We ran DD-PBE0 on HSE06 geometries on a vacancy of O next to a vacancy of Zn in InGaZnO4 (P2/m) (Ga and Zn ordered in rows, charge +1, spin 1/2, on the O site with 2 Ga and 2 Zn at a mean 1.99 Å, about C1 symmetry, nucleus: In with 6 O at 2.12 to 2.23 Å, 2.22 Å from the atom with the most spin) and found that its quadrupole coupling eQVzz/h of ¹¹⁵In is 178 MHz and its net spin on the atom (in its Voronoi cell) is -0.005 electrons. When the reaction SiN* → N* + Si* on Si-terminated NbSi2(10-12) is calculated with r2SCAN+rVV10//rev-vdW-DF2 (remark: not checked against measurements; the surface itself rearranges), the reaction energy (each species adsorbed separately) is 0.43 eV. When the etch step ClF3(g) → Cl (on 3 Rh) + 2 F (each on 1 Rh) + F (on 3 Rh) (ClF3 breaking its Cl-F bond) on clean (111) surface of rhodium (0.99 nm² cell) is calculated with r2SCAN+rVV10 (remark: r2SCAN+rVV10's magnetism here may be an artefact), the zero-point correction to the reaction energy (from the separated reactants to the product) is -0.04 eV. When the gas-phase dissociative ionization e⁻ + BCl(NMe2) → BCl + NMe2⁺ + 2 e⁻ is calculated with ωB97M-V//ωB97X-D3(BJ) (remark: not checked against measurements; a ground state's spin is unsure; the ion is taken intact, though it has a lower isomer), the thermochemical threshold energy at 0 K is 12.38 eV. When the gas-phase reaction Cu(acac)(PH3) → Cu(acac) + PH3 (acac: acetylacetonato) is calculated with a collision-limit estimate on r2SCAN-D4//PBE0-D3(BJ) (remark: not checked against measurements), the log10 of an upper bound on the high-pressure rate constant in s⁻¹ (200 °C) is -1.3, the log10 of an upper bound on the high-pressure rate constant in s⁻¹ (300 °C) is 1.8 and the log10 of an upper bound on the high-pressure rate constant in s⁻¹ (400 °C) is 4.0. We ran DFT (LDA) on an antiparallel bilayer of GaSe-type AlTe on InSe in AbbA AccA stacking (sites lettered from the bottom, anions in capitals, strained to a common lattice) (remark: not checked against measurements) and found that its energy relative to AbbA BaaB stacking is 73.72 meV per unit cell, its interlayer spacing between the facing atomic planes is 3.905 Å and its electrostatic potential step (vacuum above minus below) is 106.7 mV. When an ordered monolayer of the phosphonic acid C18H39O3P (R-PO(OH)2 → RPO3* + H2, R = octadecyl) on bare Mo(110) is calculated with rev-vdW-DF2 (remark: not checked against measurements; a small difference, which magnifies errors), the reaction energy per added molecule (on going from 3.58 to 4.09 per nm², negative if favourable) is -4.1 eV and the reaction energy per added molecule (on going from 4.09 to 4.77 per nm², negative if favourable) is -4.3 eV. When the gas-phase dissociation B(OH2)⁻ (in loosely held pieces) → B⁻ + H2O is calculated with ωB97M-V//ωB97X-D3(BJ) (remark: not checked against measurements), the dissociation energy at 0 K is 5.67 eV. We ran rev-vdW-DF2//r2SCAN+rVV10 on the removal of one surface atom as SiH4(g) on initially clean Si(100)-p(2×2) with buckled dimers after adsorption of 8.5 H atoms per nm² (1.18 nm² cell) (remark: not checked against measurements; a rebuilt layer, which a real surface needn't reach; an upper bound) and found that its removal energy (at the easiest site found, with any ligands taken from the surface) is 4.19 eV. When molybdenum disilicide (I4/mmm) (C11b structure, in uniaxial strain normal to (001), lateral lattice held) is calculated with RPBE, the true tensile stress (at 1.2% tensile strain) is 5.46 GPa, the true tensile stress (at 3% tensile strain) is 12.6 GPa, the true tensile stress (at 6% tensile strain) is 21.6 GPa and the true tensile stress (at 9% tensile strain) is 27.6 GPa. We ran r2SCAN+rVV10//rev-vdW-DF2 on the reaction SiF3I* → SiF2I* + F* on Si-terminated Mo3Si(110) (remark: not checked against measurements) and found that its reaction energy (each species adsorbed separately) is -0.79 eV. We ran DFT (LDA) on polar orthorhombic (Pca21) Hf0.5Zr0.5O2 with Te on 3.12% of the cation sites (stress-free, one quasi-random Zr16Hf15TeO64 cell) (remark: not checked against measurements) and found that its mean optical permittivity is 5.43. When the band of the O-H stretch of weakly hydrogen-bonded OH bonded to Si (one mode per cell) at the reacting site after the step O-H* + SiH2I2 → O-SiH2I* + HI on a-SiO2 (4.1 OH/nm²) (1.5 nm² cell) is calculated with r2SCAN+rVV10 (remark: such values missed their lab check in r2SCAN+rVV10; one small patch, and a learned potential made the glass; the product may have lower forms; rough for a hydrogen-bonded group), the anharmonic wavenumber (Morse estimate) is 3416 cm-1. We ran harmonic transition-state theory on RPBE//rev-vdW-DF2 on loss of a C atom from CCCC* to the Al/Co-terminated CoAl(110) surface, leaving CCC* + C* and found that its log10 of the forward rate constant in s⁻¹ (200 °C) is -4.3, its log10 of the forward rate constant in s⁻¹ (300 °C) is -1.3 and its log10 of the forward rate constant in s⁻¹ (400 °C) is 0.8. When the electron-impact fragmentation of GeF3Cl gas into the cation GeF2Cl⁺ and the atomic anion F⁻ is calculated with ωB97M-V//ωB97X-D3(BJ) (remark: not checked against measurements), the thermochemical threshold energy at 0 K is 11.25 eV. When EuGe2-type CaSi2 (P-3m1) (r2SCAN structure) is calculated with PBEsol + Boltzmann transport with a constant relaxation time (remark: the same calculation in r2SCAN missed its lab check on Hall coefficients for a constant mean free path; the mean Hall coefficient's sign depends on the scattering that is assumed), the ordinary weak-field Hall coefficient at 295 K (negative if electron-like) (field along a) is -0.884 ×10⁻¹⁰ m³/C, the ordinary weak-field Hall coefficient at 295 K (negative if electron-like) (field along c) is -7.59 ×10⁻¹⁰ m³/C and the ordinary weak-field Hall coefficient at 295 K (negative if electron-like) (averaged over directions) is -3.12 ×10⁻¹⁰ m³/C.